Computed values

We ran r²SCAN+rVV10 on HgAuUTe<sub>3</sub> [Cmcm] and found that its net magnetization is 0.14 T and its electron spin polarisation at ε<sub>F</sub> is 14 %.